Calculated properties

Crystal	Space group	Case	Method	Result	measured
In₆P₄SbAs	Cm, #8	+3% biaxial strain in the (010) plane	SevenNet-0 (machine-learned potential)	lowest q = 0 optical phonon frequency ν_opt (minus sign if imaginary) 41.04 cm⁻¹	-
LiNaSO4	I-4	-	PBEsol+D3	lowest q = 0 optical phonon frequency ν_opt (minus sign if imaginary) 83.08 cm⁻¹	-
Hg2Zn2Se3Te	Cm	on the lattice of Cd2Zn2Se3Te	GGA-PBEsol	lowest q = 0 optical phonon frequency ν_opt (minus sign if imaginary) 21.20 cm⁻¹	-
TiMoPd	P4/nmm, #129	-	r²SCAN	lowest q = 0 optical phonon frequency ν_opt (minus sign if imaginary) 99.17 cm⁻¹	-
ZnS (zinc sulphide)	P3m1, #156	-	HSE	lowest q = 0 optical phonon frequency ν_opt (minus sign if imaginary) 27.76 cm⁻¹	-
LaAu₃Ge	Cm, #8	-	GGA-PBEsol	lowest q = 0 optical phonon frequency ν_opt (minus sign if imaginary) 38.76 cm⁻¹	-
wurtzite zinc(II) selenide	-	+1% uniaxial strain along [11-20], other dimensions held	r²SCAN	lowest q = 0 optical phonon frequency ν_opt (minus sign if imaginary) 55.00 cm⁻¹; average ε∞ 6.308; long-wavelength refractive index n∞ averaged over polarisation directions 2.512	unstrained ZnSe (phase not stated): electronic permittivity = 5.9 (optical dielectric constant); unstrained ZnSe (zincblende, F-43m): refractive index = 2.66 (wavelength within 546-633 nm)
Heusler Ni₂MgSb	-	-	HSE	lowest q = 0 optical phonon frequency ν_opt (minus sign if imaginary) 105.4 cm⁻¹	-